formula, system, method, remark, result
Zn-for-Al substitution at the Σ5 (310)[001] symmetric tilt grain boundary in RhAl of CsCl type, one segregated atom for every 0.84 nm² of boundary, RPBE, not checked against measurements, "Rice-Wang embrittlement energy per solute atom, signed negative for embrittlers and positive for cohesion enhancers, solute at its lowest-energy site on either fracture surface -0.21 eV"
Au at the Σ11 (332)[1-10] symmetric tilt grain boundary in bcc Mo, one solute atom per 0.93 nm², r2SCAN, only its sign was checked against measurements, "Rice-Wang embrittlement energy per solute atom, signed negative for embrittlers and positive for cohesion enhancers, solute at its lowest-energy site on either fracture surface -0.74 eV; segregation-induced change in ideal work of fracture per unit area, solute at its most stable site on either fracture surface -0.13 J/m2"
Ru substituting for Cu at the (112)[1-10] symmetric tilt grain boundary in θ-CuAl2, one solute atom per 0.83 nm², r2SCAN, not checked against measurements; the fracture surfaces are metastable, "Rice-Wang embrittlement energy per solute atom, signed negative for embrittlers and positive for cohesion enhancers, solute at its lowest-energy site on either fracture surface 0.63 eV; segregation-induced change in ideal work of fracture per unit area, solute at its most stable site on either fracture surface 0.12 J/m2; E_seg^FS (substitutional in bulk CuAl2 → lowest-energy site on either fracture surface, negative = bound) -0.27 eV"
Mn substituting for Si at the coincidence interface of Si-terminated CoSi2(111) with Ru(0001), "one solute atom per 0.86 nm², matched at 7:13 surface cells, rotated by 5.2°, Ru strained by 2% and 2%", r2SCAN, "this method missed its lab check; an idealized interface, with no sites tried inside the Ru; the conductor would break within itself first", "Rice-Wang change in cleavage work per impurity atom (negative when embrittling), impurity left on the Ru side of the cleaved interface 1.56 eV; areal change in interface separation energy caused by the solute, solute left on the Ru surface 0.29 J/m2"
Sb in hcp Ru at the symmetric tilt grain boundary with boundary plane (10-12) and rotation axis [1-210], one segregated atom for every 0.69 nm² of boundary, RPBE, only its sign in r2SCAN was checked against measurements, "Rice-Wang embrittlement energy per solute atom, signed negative for embrittlers and positive for cohesion enhancers, solute at its lowest-energy site on either fracture surface -2.91 eV"
P substituting Co at the Σ3 (112)[1-10] symmetric tilt GB in Fm3̄m fluorite CoSi2, one segregated atom for every 1.04 nm² of boundary, r2SCAN, "not checked against measurements; a lower, rearranged form isn't counted; the fracture surfaces are metastable", "Rice-Wang embrittlement energy per solute atom, signed negative for embrittlers and positive for cohesion enhancers, solute at its lowest-energy site on either fracture surface -2.16 eV; segregation-induced change in ideal work of fracture per unit area, solute at its most stable site on either fracture surface -0.33 J/m2; E_seg^FS (substitutional in bulk CoSi2 → lowest-energy site on either fracture surface, negative = bound) -2.68 eV"
Si_Cu substitution at the metastable configuration of the coincidence-site-lattice interface between Al-terminated θ-CuAl2(001) and N-terminated WC-type TaN(0001), "1.08 nm² of interface per solute atom, surface cell ratio 3:15, relative rotation 15°, residual TaN strain 0.1% / -3.7%", r2SCAN, "this method missed its lab check; an idealized interface, with no sites tried inside the TaN; the clean interface may be only metastable; a lower structure may exist; the fracture surfaces are metastable; a lower, rearranged form isn't counted; may depend strongly on the coverage; the conductor would break within itself first", "ΔW_sep per solute atom (Rice-Wang), solute on the CuAl2 fracture surface, negative for embrittlement 0.68 eV; ΔW_sep (solute on the CuAl2 fracture surface) 0.10 J/m2"
Ru-doped Σ17(410)[001] symmetric tilt grain boundary in fcc Cu, one segregated atom for every 0.79 nm² of boundary, RPBE, only its sign in r2SCAN was checked against measurements, "change in ideal work of separation per segregant atom, Rice-Wang thermodynamic model, segregant remaining at its as-fractured site (negative if embrittling) 0.77 eV"
Al substituting for Co at the coincidence interface of B20 CoSi(001) with N-terminated TiN(111), "one solute atom per 1.15 nm², matched at 6:15 surface cells, rotated by 0°, TiN strained by 1.5% and -2.4%", r2SCAN, "this method missed its lab check; an idealized interface, with no sites tried inside the TiN; r2SCAN probably overstates its magnetism; may not be fully relaxed; the host has moments that may be an artifact; the interface was relaxed in a higher electronic state", "ΔW_sep per solute atom (Rice-Wang), solute on the TiN fracture surface, negative for embrittlement -0.85 eV; ΔW_sep (solute on the TiN fracture surface) -0.12 J/m2"
"W-site Al at the commensurate WSi2(110)/TaN(0001) heterointerface, with tetragonal WSi2 and Ta-terminated TaN of WC type", "0.71 nm² of interface per solute atom, surface cell ratio 4:9, relative rotation 0.2°, residual TaN strain 3.1% / 2.3%", PBEsol, "the same calculation in r2SCAN missed its lab check; an idealized interface, with no sites tried inside the TaN; the conductor would break within itself first", "ΔW_sep per solute atom (Rice-Wang), solute on the TaN fracture surface, negative for embrittlement -0.55 eV"
P substituting for Co at the coincidence interface of Si-terminated CoSi2(111) with Ti(0001), "one solute atom per 0.86 nm², matched at 7:12 surface cells, rotated by 10.9°, Ti strained by -2.2% and -2.2%", PBEsol, "the same calculation in r2SCAN missed its lab check; an idealized interface, with no sites tried inside the Ti; the partner has distorted; the fracture surfaces are metastable; may depend strongly on the coverage; the interface was relaxed in a higher electronic state; the conductor would break within itself first", "Rice-Wang change in cleavage work per impurity atom (negative when embrittling), impurity left on the Ti side of the cleaved interface -1.91 eV"
Sb substitution for Si at the (103)[010] symmetric tilt GB in C11b-type MoSi2, one segregated atom for every 0.99 nm² of boundary, PBEsol, not checked against measurements, "Rice-Wang embrittlement energy per solute atom, signed negative for embrittlers and positive for cohesion enhancers, solute at its lowest-energy site on either fracture surface -2.28 eV"